Within transition-state theory on RPBE//r²SCAN+rVV10, the reaction SiH4(g) + Cl* → H* + SiH3Cl(g) (exchange with a surface group; the two bonds swap partners) at a surface Si atom on biaxially strained Cl-covered Si(001)-(2×1), ε = +1.5% (lateral cell area of 2.44 nm²) (remark: not checked against measurements) is found to have a log10 of the reaction rate per free site in s⁻¹ from the gas at 1 Torr and 400 °C of -13.1, a log10 of the reaction rate per free site in s⁻¹ from the gas at 1 Torr and 600 °C of -9.3, a log10 of the reaction rate per free site in s⁻¹ from the gas at 1 Torr and 800 °C of -6.9 and a log10 of the reaction rate per free site in s⁻¹ from the gas at 1 Torr and 1000 °C of -5.3.